Computed values

| Compound | Symmetry | System | Theory | Principal ¹³C hyperfine value (smallest in size) [MHz] | Principal ¹³C hyperfine value (middle in size) [MHz] | Principal ¹³C hyperfine value (largest in size) [MHz] | Core-polarization part of the isotropic ¹³C hyperfine coupling [MHz] |
|---|---|---|---|---|---|---|---|
| C | Fd-3m | Mg on C's site next to a vacancy of C, charge -2, spin 1, about D3d symmetry, nucleus: C with 4 C at 1.53 to 1.55 Å, 2.43 Å from the atom with the most spin, mean of 6 alike | HSE06 | 5.24 | 5.25 | 8.54 | -1.00 |